DFT results

Formula & Symmetry & Case & Method & Result \\
\hline
CoRhMnGe & Fm-3m & chemically disordered alloy & r2SCAN & site-averaged size of the atomic-sphere spin moment on rhodium 0.31 Bohr magnetons; site-averaged size of the atomic-sphere spin moment on cobalt 1.33 Bohr magnetons; site-averaged size of the atomic-sphere spin moment on manganese 3.52 Bohr magnetons \\
BaFe2(SeO3)4 & P2/c & - & r2SCAN+U & distance between the nearest selenium and oxygen atoms 1.69 Å; distance between the nearest iron and oxygen atoms 1.99 Å; distance between the nearest barium and oxygen atoms 2.77 Å \\
MoAl3 & C2/m & (51-2) surface, ending in MoAl3 over MoAl3 & r2SCAN & vertical relaxation of surface molybdenum (negative towards the centre of the slab) -0.12 Å \\
Sc3CS2 & Immm & (010) surface, ending in Sc3CS2 over Sc3CS2 & r2SCAN & specific surface energy 0.75 J/m^2 \\